r²SCAN+rVV10 gives TlOBr (Pmmn) (orbitals: Br O Tl) a proportion of thallium p states at the bottom of the conduction band of a free-standing single layer of 1 %.